Simulation summary

NiRhYLa (Amm2, No. 38) by OFR2 => calculated electronic band gap 0.00 eV